Simulation summary

PET-OMAD-S (machine-learned potential) gives B2 CoGa (Pm-3m, No. 221) an isotropic aggregate VP of 5.310 km/s, a transverse sound velocity vt of the polycrystalline aggregate of 2.559 km/s and a Debye temperature (elastic) of 379.9 K.
HSE06 gives SrAuSn3 (I4mm) (remark: doubtful: it includes the strain energy of another functional's geometry) a ΔHf of -0.4 eV atom⁻¹.
HISS+SOC predicts that tetragonal RbCsCaH4 (I4mm, No. 107) has a theoretical band gap Eg of 4.7 eV.
HSE06+D3(BJ) predicts that monoclinic ordered WS1.5Te0.5 (Pm, No. 6) has a theoretical minimum vertical band gap of 1.923 eV, a VRH shear modulus G of 52.16 GPa, a Hill-averaged Young's modulus of 126.0 GPa and a VRH Poisson's ratio of 0.208.
G0W0+BSE gives orthorhombic Ba2SrMgS4 (Cmmm, No. 65) a n(589 nm) with excitonic effects of 2.340.
r2SCAN+D3(BJ)-ATM+SOC predicts that monoclinic SnPtS2TeSe (C2/m, No. 12) has a theoretical minimum vertical band gap of 0.947 eV.
r²SCAN gives rhombohedral LiCa2AgBr6 (R3, No. 146) (+4.5% uniaxial strain along [1-100]) an average volume per atom of 29 Å³ per atom.
r²SCAN gives rhombohedral Ga3Al4P7 (R3m, No. 160) a density of 3.099 g cm⁻³, a mean nearest-neighbour distance of 2.366 Å, a lattice parameter a of 3.867 Å, a lattice parameter c of 66.28 Å and a mean P-site bond distance (CN = 4) of 2.368 Å.
r2SCAN+SOC predicts that rhombohedral AuCuF6 (R-3, No. 148) (+1.5% shear strain between [0001] and [11-20]) has an E_strain of 0.286 meV atom⁻¹ and a shear stress σs of 0.435 GPa.
LDA predicts that monoclinic PoTe3Cl4 (Cm, No. 8) (remark: doubtful: it relaxed to a cell whose proportions differ from the given one's by over 8%) has a ΔHf of -0.5 eV atom⁻¹.
SCAN predicts that rhombohedral KPO3 (R3m, No. 160) has an average electron effective mass of 0.63 m_0.
HSE06 predicts that Mg3Sb2 (P-3m1) (+0.5% uniaxial strain along [0001]) has a theoretical minimum vertical band gap of 1.756 eV.
GGA-PBEsol gives rhombohedral ordered Zn0.5Hg0.5SiO3 (R3, No. 146) (remark: without LO-TO splitting) an ω_max(Γ) of 783 1/cm.
GGA-PBEsol predicts that rhombohedral CdInPTe (R3m, No. 160) has a ΔHf of -0.2 eV atom⁻¹.
HSEsol+SOC gives monoclinic AgCuO2 (C2/m, No. 12) (remark: doubtful: it includes the strain energy of another functional's geometry) an energy relative to the Pmmm phase of -65.28 meV atom⁻¹.
r²SCAN predicts that monoclinic Cu2CrScO4 (C2/m, No. 12) has a ΔHf of -2.2 eV atom⁻¹.